First-principles data

According to r2SCAN, a Si vacancy with added 4 H near the interface of nitrided SiO2 on 4H-SiC(11-20) (site 2.2 Å into 4H-SiC from slab interface 1) (remark: one site in one model; shallow levels aren't counted) has a most stable charge state from the VBM to the CBM of 4H-SiC of 0.00 e.